| formula | space group | system | method | remark | ΔH_f [eV per atom] | experiment |
|---|---|---|---|---|---|---|
| MgHgI4 | P21/m | - | PET-OMAD-S+D3(BJ) (machine-learned potential) | - | -0.94 | - |
| wurtzite cadmium telluride | #186 | - | revPBE+D3(BJ) | doubtful: it includes the strain energy of another functional's geometry | -0.39 | CdTe (ZnS type, F-43m): formation enthalpy = -24.33 kcal/mol (298 K) |
| rhombohedral ordered Sn0.375Si0.5Ge0.125 | #146 | - | SevenNet-0 (machine-learned potential) | - | 0.28 | - |
| monoclinic CdMgHg2STe3 | #6 | - | MACE-MPA-0 (machine-learned potential) | - | -0.45 | - |
| trigonal ordered CuS0.5Se0.5 | #156 | - | r2SCAN | doubtful: it includes the strain energy of another functional's geometry | -0.20 | - |
| monoclinic Hf2TaTiSi8 | #6 | - | r2SCAN | doubtful: it includes the strain energy of another functional's geometry | -0.47 | - |
| rhombohedral lanthanum aluminate | - | - | r2SCAN | - | -3.69 | formation enthalpy = -3588 kJ/mol for La2Al2O6 (298 K) |
| trigonal Hf3Zr3C4N2 | #150 | - | PBEsol | - | -1.16 | - |
| rhombohedral TiTa3NbC5 | #160 | - | PBEsol | - | -0.74 | - |
| TiVO4 | P21/m | - | PBEsol | - | -2.74 | - |
| monoclinic AlSe (aluminum monoselenide) | #12 | nanosheet, 1 ML | r²SCAN+D4 | - | -0.71 | - |
| trigonal La2Pd3PtGa3Al3 | #156 | - | PBE | doubtful: it includes the strain energy of another functional's geometry | -0.82 | - |
| tetragonal Mo3WPt6Au6 | #107 | - | PBE | - | 0.23 | - |
| orthorhombic Ba2AlSb | #38 | - | PBE | - | -0.63 | - |
| rhombohedral Ba8HfZrO12 | #148 | - | PBE | doubtful: it includes the strain energy of another functional's geometry | -2.83 | - |
| tetragonal LuTiN2 | #123 | - | PBE | - | -1.68 | - |
| monoclinic SnHfGeSiO8 | #6 | - | PBEsol | - | -2.41 | - |
| tetragonal Fe2CoNi | #139 | - | SevenNet-l3i5 (machine-learned potential) | - | -0.08 | - |
| hexagonal CsRbNi2Cl6 | #187 | - | r2SCAN | - | -1.60 | - |
| LiCa4B3N6 | Im-3m | - | PBEsol | - | -1.21 | - |
| orthorhombic GeAsSe | #52 | nanosheet, 1 ML | PBEsol+D3(BJ) | doubtful: it includes the strain energy of another functional's geometry | 0.05 | - |
| cubic ordered Cs0.25Rb0.75F | #221 | - | r2SCAN | - | -2.86 | - |
| CaGeN2 | I-42d | - | PBE+D3(BJ) | - | -0.90 | - |
| trigonal Ga3P2Sb | #156 | - | PBE | doubtful: it includes the strain energy of another functional's geometry | -0.23 | - |
| cubic ordered ZnTe0.25Se0.75 | #215 | - | MACE-MPA-0 (machine-learned potential) | - | -0.64 | - |
| InAlCO | P3m1 | - | PBEsol | - | -0.58 | - |
| ZrSeTe | P3m1 | sheet, 1 layer | r2SCAN | doubtful: it includes the strain energy of another functional's geometry | -1.29 | - |
| monoclinic W3S4Se2 | #8 | nanosheet, 1 ML | r²SCAN+rVV10 | doubtful: it includes the strain energy of another functional's geometry | -0.78 | - |
| C40 tantalum disilicide | #181 | - | r²SCAN+rVV10 | doubtful: it includes the strain energy of another functional's geometry | -0.48 | formation enthalpy = -119.3 kJ/mol (hexagonal) |
| L11 PtAg | - | - | PBE | doubtful: it includes the strain energy of another functional's geometry | -0.02 | - |
| Sn2RhVTe6 | - | nanosheet | PET-OMat-S (machine-learned potential) | - | -0.20 | - |
| orthorhombic SiO2 (silica) | #33 | - | SevenNet-l3i5 (machine-learned potential) | - | -2.80 | SiO2 (α quartz, P3121): formation enthalpy = -911 kJ/mol (298.15 K) |